formula  space group  case  theory  remark  result
HfTiCu  Cmmm  -  optB88-vdW  -  mean density of states in a window of roughly ±0.2 eV centred on E_F 0.616 states/eV per atom
NbSn2S3Se3  R3, No. 146  -  TM  doubtful: the average over energy may be far from the value at the Fermi level itself, and can even change the other way  mean density of states in a window of roughly ±0.2 eV centred on E_F 0.233 states/eV per atom
Zr8Zn4InGa3  Immm, No. 71  -1.5% equibiaxial strain in (010)  r2SCAN  -  atomic volume 19 Å3/atom
CSe2  Pbcn, No. 60  under an applied pressure of 2 GPa  PET-MAD-S 1.6+D3(BJ) (machine-learned potential)  -  atomic volume 24 Å3/atom
Zn4TeSSe2  Cm, No. 8  under uniaxial strain of +1.2% in the [010] direction  r2SCAN  -  energy relative to the unstrained structure 0.790 meV per atom; uniaxial tensile stress (negative in compression) 0.944 GPa
RbBaP  F-43m, No. 216  -  PET-OMAD-S (machine-learned potential)  -  isotropic shear modulus μ (Hill approximation) 4.57 GPa; Hill-averaged Young's modulus 12.74 GPa; elastic stiffness constant C11 37.75 GPa; elastic stiffness constant C12 10.74 GPa; elastic stiffness constant C44 1.76 GPa; ν (Hill average) 0.393
CrV2WN4  P3m1, No. 156  ordered P3m1 structure with 14% unlike-atom pairs  SevenNet-0 (machine-learned potential)  -  E_form -0.7 eV atom⁻¹
A15 V3Pt  Pm-3n  -  r2SCAN  -  mean density of states in a window of roughly ±0.2 eV centred on E_F 1.321 states/eV per atom; isotropic shear modulus μ (Hill approximation) 110.1 GPa; Hill-averaged Young's modulus 285.8 GPa; elastic stiffness constant C11 432.6 GPa; elastic stiffness constant C12 137.6 GPa; elastic stiffness constant C44 90.39 GPa